Computed values

Task: estimate the PET-OMAD-S (machine-learned potential) result for α-LiFeO2-type lithium indium oxide (under uniaxial strain of -2% in the [001] direction).
Answer: energy relative to the unstrained cell 1.026 meV/atom and uniaxial stress, positive in tension -1.362 GPa

Task: estimate the MACE-MPA-0 (machine-learned potential) result for MnPtAgPb [F-43m, cubic] (remark: without LO-TO splitting).
Answer: highest zone-center phonon frequency 131 cm-1

Q: What does GFN1-xTB (tight binding) give for germanium carbide [P3m1, trigonal] ((0001)-plane biaxial strain: -4.5%)?
A: The mean electron effective mass is 0.33 m_e.

Q: What does PET-OMat-S (machine-learned potential) give for Co3NiTi4 [Im-3m] (remark: without LO-TO splitting)?
A: The highest zone-center phonon frequency is 277 cm-1.

Task: estimate the r2SCAN meta-GGA result for In2Sn [Fm-3m, cubic].
Answer: volume 30.8 Å³/atom

Task: estimate the MACE-MPA-0 (machine-learned potential) result for SnBi2Te4 [I-4m2, tetragonal] (under uniaxial strain of -0.5% in the [001] direction).
Answer: energy relative to the unstrained cell 0.204 meV/atom and uniaxial stress, positive in tension -0.370 GPa

Task: estimate the DFT (PBEsol) result for Ba3B2As4 [P212121, orthorhombic] ((010)-plane biaxial strain: +2%).
Answer: hole mass (harmonic mean over directions) 2.212 m_e, energy relative to the unstrained cell 3.397 meV/atom and mean in-plane stress, positive in tension 0.874 GPa

Q: What does DFT (PBEsol) give for AuIn [Imma, orthorhombic]?
A: The volume is 20.3 Å³/atom.

Task: estimate the DFT (PBEsol) result for Cd4S3Se [R-3m].
Answer: formation energy -0.51 eV/atom

Task: estimate the DFT (PBE) result for InBN2 [R3m].
Answer: volume 10.8 Å³/atom

Task: estimate the GW (G₀W₀@PBE) result for antifluorite dimagnesium carbide (under uniaxial strain of -2.4% in the [001] direction).
Answer: computed band gap 1.14 eV

Q: What does DFT (PBEsol) give for ordered InP0.6Sb0.4 [Cm, monoclinic] ((001)-plane biaxial strain: +3.6%)?
A: The longest distance from P to its first shell of neighbours is 2.642 Å and the strain normal to the (001) plane is -3.384 %.